Simulation summary

polar Pca2₁ Hf<sub>0.5</sub>Zr<sub>0.5</sub>O<sub>2</sub> containing Y on 6.25% of cation sites together with compensating O-site vacancies on 1.56% of O sites, clamped to the polar phase's (111) plane at 0% biaxial strain, in its own lowest orientation, one quasi-random Hf15Zr15Y2O63 cell / r2SCAN+rVV10 (remark: not checked against measurements) / relative energy (polar Pca2_1 film = 0) 0.0 meV per formula unit
monoclinic (P21/c) HfO2 with Ba on 3.12% of the cation sites and compensating vacancies on 1.56% of the O sites, clamped to the polar phase's (111) plane at -2% biaxial strain, in its own lowest orientation, one quasi-random Hf31BaO63 cell / GGA-PBEsol (remark: not checked against measurements; the monoclinic phase is strongly distorted) / relative energy (polar Pca2_1 film = 0) 12.4 meV per formula unit
antipolar orthorhombic (Pbca) HfO<sub>2</sub> doped with 3.12 cat.% Ca, charge-compensated by oxygen vacancies on 1.56% of the O sites, clamped to the polar phase's (111) plane at -3% biaxial strain, in its own lowest orientation, one quasi-random Hf31CaO63 cell / r2SCAN+rVV10 (remark: not checked against measurements) / relative energy (polar Pca2_1 film = 0) -29.0 meV per formula unit
antipolar Pbca phase of Hf<sub>0.5</sub>Zr<sub>0.5</sub>O<sub>2</sub>, clamped to the polar phase's (001) plane at -1% biaxial strain, in its own lowest orientation, one quasi-random Hf16Zr16O64 cell / r²SCAN (remark: not checked against measurements) / relative energy (polar Pca2_1 film = 0) -19.2 meV per formula unit
antipolar orthorhombic (Pbca) Hf<sub>0.5</sub>Zr<sub>0.5</sub>O<sub>2</sub> doped with 6.25 cat.% La, charge-compensated by oxygen vacancies on 1.56% of the O sites, clamped to the polar phase's (111) plane at +2% biaxial strain, in its own lowest orientation, one quasi-random Hf15Zr15La2O63 cell / LDA (remark: not checked against measurements) / relative energy (polar Pca2_1 film = 0) -10.7 meV per formula unit
cerium-doped o-Hf<sub>0.5</sub>Zr<sub>0.5</sub>O<sub>2</sub> (Pbcn), dopant content 6.25% of cation sites, clamped to the polar phase's (001) plane at -2% biaxial strain, in its own lowest orientation, one quasi-random Hf15Zr15Ce2O64 cell / GGA-PBEsol (remark: not checked against measurements) / relative energy (polar Pca2_1 film = 0) 51.6 meV per formula unit
antipolar orthorhombic (Pbca) HfO2 with Si on 6.25% of the cation sites, clamped to the polar phase's (001) plane at 0% biaxial strain, in its own lowest orientation, one quasi-random Hf30Si2O64 cell / r²SCAN (remark: not checked against measurements) / relative energy (polar Pca2_1 film = 0) 39.3 meV per formula unit
monoclinic P21/c HfO<sub>2</sub> with 6.25% cation-site Al doping and 1.56% of O sites vacant for charge compensation, clamped to the polar phase's (001) plane at +1% biaxial strain, in its own lowest orientation, one quasi-random Hf30Al2O63 cell / r2SCAN+rVV10 (remark: not checked against measurements) / relative energy (polar Pca2_1 film = 0) -41.0 meV per formula unit
orthorhombic Pbcn HfO<sub>2</sub>, clamped to the polar phase's (101) plane at +1% biaxial strain, in its own lowest orientation / HSE06 on r2SCAN+rVV10 geometries (remark: not checked against measurements) / relative energy (polar Pca2_1 film = 0) 27.1 meV per formula unit
antipolar Pbca phase of Hf<sub>0.5</sub>Zr<sub>0.5</sub>O<sub>2</sub> with 6.25% Ti substitution on the cation sublattice, clamped to the polar phase's (001) plane at +2% biaxial strain, in its own lowest orientation, one quasi-random Hf15Zr15Ti2O64 cell / GGA-PBEsol (remark: not checked against measurements) / relative energy (polar Pca2_1 film = 0) -12.4 meV per formula unit
antipolar Pbca phase of HfO<sub>2</sub> with 6.25% Ti substitution on the cation sublattice, clamped to the polar phase's (111) plane at -3% biaxial strain, in its own lowest orientation, one quasi-random Hf30Ti2O64 cell / GGA-PBEsol (remark: not checked against measurements) / relative energy (polar Pca2_1 film = 0) -27.6 meV per formula unit
antipolar orthorhombic (Pbca) ZrO<sub>2</sub> doped with 3.12 cat.% Ca, charge-compensated by oxygen vacancies on 1.56% of the O sites, clamped to the polar phase's (001) plane at +2% biaxial strain, in its own lowest orientation, one quasi-random Zr31CaO63 cell / HSE06 on r2SCAN+rVV10 geometries (remark: not checked against measurements) / relative energy (polar Pca2_1 film = 0) -14.0 meV per formula unit
polar Pca2₁ Hf<sub>0.5</sub>Zr<sub>0.5</sub>O<sub>2</sub> containing Sc on 6.25% of cation sites together with compensating O-site vacancies on 1.56% of O sites, clamped to the polar phase's (111) plane at +3% biaxial strain, in its own lowest orientation, one quasi-random Hf15Zr15Sc2O63 cell / r²SCAN (remark: not checked against measurements) / relative energy (polar Pca2_1 film = 0) 0.0 meV per formula unit
polar Pca2₁ HfO<sub>2</sub> containing Mg on 3.12% of cation sites together with compensating O-site vacancies on 1.56% of O sites, clamped to the polar phase's (111) plane at -1% biaxial strain, in its own lowest orientation, one quasi-random Hf31MgO63 cell / HSE06 on r2SCAN+rVV10 geometries (remark: not checked against measurements) / relative energy (polar Pca2_1 film = 0) 0.0 meV per formula unit
monoclinic P21/c ZrO<sub>2</sub>, clamped to the polar phase's (001) plane at +2% biaxial strain, in its own lowest orientation / GGA-PBEsol (remark: not checked against measurements) / relative energy (polar Pca2_1 film = 0) -83.5 meV per formula unit
polar Pca2₁ ZrO<sub>2</sub> containing Gd on 6.25% of cation sites together with compensating O-site vacancies on 1.56% of O sites, clamped to the polar phase's (111) plane at +1% biaxial strain, in its own lowest orientation, one quasi-random Zr30Gd2O63 cell / r²SCAN (remark: not checked against measurements) / relative energy (polar Pca2_1 film = 0) 0.0 meV per formula unit
antipolar orthorhombic (Pbca) Hf<sub>0.5</sub>Zr<sub>0.5</sub>O<sub>2</sub> doped with 3.12 cat.% Ca, charge-compensated by oxygen vacancies on 1.56% of the O sites, clamped to the polar phase's (111) plane at -3% biaxial strain, in its own lowest orientation, one quasi-random Zr16Hf15CaO63 cell / r²SCAN (remark: not checked against measurements) / relative energy (polar Pca2_1 film = 0) -22.0 meV per formula unit
antipolar Pbca phase of HfO<sub>2</sub> with 6.25% Ce substitution on the cation sublattice, clamped to the polar phase's (111) plane at +1% biaxial strain, in its own lowest orientation, one quasi-random Hf30Ce2O64 cell / GGA-PBEsol (remark: not checked against measurements) / relative energy (polar Pca2_1 film = 0) -10.0 meV per formula unit
tetragonal (P42/nmc) phase of ZrO<sub>2</sub> doped with Ba on 3.12% of cation sites, with 1.56% of the O sites vacant for charge compensation, clamped to the polar phase's (001) plane at +1% biaxial strain, in its own lowest orientation, one quasi-random Zr31BaO63 cell / HSE06 on r2SCAN+rVV10 geometries (remark: the same calculation in r2SCAN+rVV10 missed its lab check; the tetragonal cell is distorted, and is tetragonal only on average) / relative energy (polar Pca2_1 film = 0) 25.7 meV per formula unit
polar Pca2₁ Hf<sub>0.5</sub>Zr<sub>0.5</sub>O<sub>2</sub> containing Mg on 3.12% of cation sites together with compensating O-site vacancies on 1.56% of O sites, clamped to the polar phase's (111) plane at -1% biaxial strain, in its own lowest orientation, one quasi-random Zr16Hf15MgO63 cell / LDA (remark: not checked against measurements) / relative energy (polar Pca2_1 film = 0) 0.0 meV per formula unit
antipolar Pbca phase of ZrO<sub>2</sub> with 6.25% Ti substitution on the cation sublattice, clamped to the polar phase's (001) plane at +1% biaxial strain, in its own lowest orientation, one quasi-random Zr30Ti2O64 cell / HSE06 on r2SCAN+rVV10 geometries (remark: not checked against measurements) / relative energy (polar Pca2_1 film = 0) 4.6 meV per formula unit
antipolar orthorhombic (Pbca) ZrO<sub>2</sub> doped with 6.25 cat.% Y, charge-compensated by oxygen vacancies on 1.56% of the O sites, clamped to the polar phase's (001) plane at 0% biaxial strain, in its own lowest orientation, one quasi-random Zr30Y2O63 cell / GGA-PBEsol (remark: not checked against measurements) / relative energy (polar Pca2_1 film = 0) -5.1 meV per formula unit
antipolar orthorhombic (Pbca) Hf<sub>0.5</sub>Zr<sub>0.5</sub>O<sub>2</sub> doped with 6.25 cat.% Gd, charge-compensated by oxygen vacancies on 1.56% of the O sites, clamped to the polar phase's (111) plane at 0% biaxial strain, in its own lowest orientation, one quasi-random Hf15Zr15Gd2O63 cell / r²SCAN (remark: not checked against measurements) / relative energy (polar Pca2_1 film = 0) -8.8 meV per formula unit
tetragonal (P42/nmc) phase of HfO<sub>2</sub> doped with Sr on 3.12% of cation sites, with 1.56% of the O sites vacant for charge compensation, clamped to the polar phase's (001) plane at -3% biaxial strain, in its own lowest orientation, one quasi-random Hf31SrO63 cell / HSE06 on r2SCAN+rVV10 geometries (remark: the same calculation in r2SCAN+rVV10 missed its lab check; the tetragonal cell is distorted, and is tetragonal only on average) / relative energy (polar Pca2_1 film = 0) 9.4 meV per formula unit
Ge-doped tetragonal ZrO<sub>2</sub> (P42/nmc) with 6.25% of the cation sites substituted, clamped to the polar phase's (111) plane at -1% biaxial strain, in its own lowest orientation, one quasi-random Zr30Ge2O64 cell / GGA-PBEsol (remark: the same calculation in r2SCAN+rVV10 missed its lab check) / relative energy (polar Pca2_1 film = 0) -20.5 meV per formula unit
tetragonal (P42/nmc) Hf0.5Zr0.5O2 with Ga on 6.25% of the cation sites and compensating vacancies on 1.56% of the O sites, clamped to the polar phase's (001) plane at -2% biaxial strain, in its own lowest orientation, one quasi-random Hf15Zr15Ga2O63 cell / GGA-PBEsol (remark: the same calculation in r2SCAN+rVV10 missed its lab check; the tetragonal cell is distorted, and is tetragonal only on average) / relative energy (polar Pca2_1 film = 0) 4.2 meV per formula unit
monoclinic P21/c phase of Hf<sub>0.5</sub>Zr<sub>0.5</sub>O<sub>2</sub> with 1.56% uncompensated vacancies on the O sublattice, clamped to the polar phase's (001) plane at -2% biaxial strain, in its own lowest orientation, one quasi-random Hf16Zr16O63 cell / HSE06 on r2SCAN+rVV10 geometries (remark: not checked against measurements) / relative energy (polar Pca2_1 film = 0) -46.4 meV per formula unit
tetragonal (P42/nmc) phase of Hf<sub>0.5</sub>Zr<sub>0.5</sub>O<sub>2</sub> doped with Al on 6.25% of cation sites, with 1.56% of the O sites vacant for charge compensation, clamped to the polar phase's (001) plane at 0% biaxial strain, in its own lowest orientation, one quasi-random Hf15Zr15Al2O63 cell / HSE06 on r2SCAN+rVV10 geometries (remark: the same calculation in r2SCAN+rVV10 missed its lab check; the tetragonal cell is distorted, and is tetragonal only on average) / relative energy (polar Pca2_1 film = 0) 13.2 meV per formula unit
HfO<sub>2</sub> in the polar orthorhombic phase (space group Pca2_1, No. 29) with uncompensated V_O on 1.56% of O sites, clamped to the polar phase's (001) plane at +2% biaxial strain, in its own lowest orientation, Hf32O63 cell / r2SCAN+rVV10 (remark: not checked against measurements) / relative energy (polar Pca2_1 film = 0) -10.9 meV per formula unit
Ce-doped tetragonal ZrO<sub>2</sub> (P42/nmc) with 6.25% of the cation sites substituted, clamped to the polar phase's (001) plane at 0% biaxial strain, in its own lowest orientation, one quasi-random Zr30Ce2O64 cell / LDA (remark: the same calculation in r2SCAN+rVV10 missed its lab check) / relative energy (polar Pca2_1 film = 0) 9.4 meV per formula unit
antipolar orthorhombic (Pbca) ZrO<sub>2</sub> doped with 3.12 cat.% Sr, charge-compensated by oxygen vacancies on 1.56% of the O sites, clamped to the polar phase's (111) plane at -3% biaxial strain, in its own lowest orientation, one quasi-random Zr31SrO63 cell / r2SCAN+rVV10 (remark: not checked against measurements) / relative energy (polar Pca2_1 film = 0) -27.3 meV per formula unit